Calculated properties

compound, case, functional, remark, F 1s binding energy shift relative to F bonded to H in gas-phase HF [eV]
"aminated m-HfO2(001) surface with bridging NH2 and bridging OH coverages of 3.8 and 3.8 nm⁻², respectively", "F atom (bonded to 2 Hf of the surface) of reacted HF (split into F (on Hf) and H (on N)), coverage 0.95 per nm²", HSE06 ΔSCF on r2SCAN+rVV10 geometries, "not checked against measurements; the surface is metastable, as it has a lower form; other products may be lower", -5.06